- cubic MoSBr (F-43m, No. 216): GLLB-SC calculated minimum direct gap minus fundamental gap from GLLB-SC 0.00 eV